{"compound": "individual Ru ad-atom on Ru(0001) whose topmost layer has one in four atoms replaced by Ti", "method": "transition-state theory on r2SCAN+rVV10", "remark": "not checked against measurements; the added element's arrangement is assumed", "hopping rate per path in the easiest direction at 25 °C [s⁻¹]": 5.6, "hopping rate per path in the easiest direction at 100 °C [s⁻¹]": 1300, "hopping rate per path in the easiest direction at 250 °C [s⁻¹]": 690000, "hopping rate per path in the easiest direction at 400 °C [s⁻¹]": 2.2e+07}
{"compound": "a single Cu adatom on one layer of pseudomorphic Ir on Cu(111)", "method": "transition-state theory on RPBE", "remark": "not checked against measurements; probably depends on the cell's size; the added element's arrangement is assumed; the prefactor is assumed, and may be tenfold off", "hopping rate per path in the easiest direction at 25 °C [s⁻¹]": 8.6e+10, "hopping rate per path in the easiest direction at 100 °C [s⁻¹]": 2.5e+11}